formula	symmetry	system	method	remark	result
Fe5Ge	P-3m1	-	PET-OMat-S (machine-learned potential)	-	elastic constant C44 57.63 GPa; Poisson's ratio (Hill average) 0.296; longitudinal speed of sound in a polycrystal 5.213 km/s; transverse speed of sound in a polycrystal 2.804 km/s; elastic Debye temperature 410.7 K
orthorhombic Bi2CaO8Sn	No. 35	-	MACE-MPA-0+D3(BJ) (machine-learned potential)	-	volume 14.1 Å³ per atom
monoclinic Cu11Ru	No. 12	-	PET-OMat-S (machine-learned potential)	without LO-TO splitting	highest zone-center phonon 253 cm⁻¹
trigonal AsClCu2	No. 156	under an applied pressure of 1.5 GPa	PBEsol+D3(BJ)	-	density of states within about 0.2 eV of the Fermi level 0.334 states/eV per atom; mean Fermi velocity 5.492 10⁵ m/s
cubic CaNaP	No. 216	-	N12	-	lowest optical phonon at the zone centre (negative if imaginary) 185.4 cm⁻¹; mean electronic relative permittivity 6.027; onset of strong absorption (10 per μm) 2.191 eV; reflectance at 589 nm 28.90 %; refractive index at 589 nm 3.285; extinction coefficient at 589 nm 0.349
rhombohedral BiLi2O6Ta	No. 146	[0001], [11-20] shear strain component = +1.5%	HSE06+BSE	-	median energy of the optical transitions 6.098 eV
Sr3Ta2HfO9	P-3m1	-	PBEsol	-	volume 13.2 Å³ per atom
Zr4ZnCdC	P-1	-	HSE06	-	formation energy -0.43 eV per atom